DFT results

Formula  Space group  Method  Formation energy [eV per atom]
RuSnSi2As5  Pbca  r2SCAN+rVV10  -0.14
BiInNbTe5  P1  r2SCAN+rVV10  -0.39